Calculated properties

Compound, Space group, Case, Theory, Computed smallest direct gap [eV]
triclinic C9H6AuClN3PS3, "P-1, No. 2", under 4 GPa, rVV10, 2.544
monoclinic HfZrS2Se2, "C2/m, No. 12", -, HSE06+D3(BJ), 1.167
triclinic C4H12I4N2, "P-1, No. 2", under 9 GPa, r2SCAN+D3(BJ), 1.748
trigonal YSc4InN6, "P3m1, No. 156", -, WC, 1.068
monoclinic C2H6Zn, "P2_1/c, No. 14", -, HSE06+D3, 5.761
monoclinic PdSnTeSe3, "P2_1, No. 4", uniaxial [010] strain of -1%, HSE06, 0.858
YAlCO, R-3m, -1.6% uniaxial strain along [11-20], r2SCAN, 1.378
cubic Rb2AuTlF6, "Fm-3m, No. 225", -, HSE06, 0.404
PbZn4Te5, I-4m2, -, PBE0, 2.496
orthorhombic ordered CdSe0.125Te0.875, "Pmm2, No. 25", in the unit cell of Hg8SeTe7, HISS, 1.779
monoclinic Rb2Ga2As2O, "C2/m, No. 12", -, LDA, 0.944
monoclinic cadmium aluminate, "P2_1/m, No. 11", -, HSE06, 4.279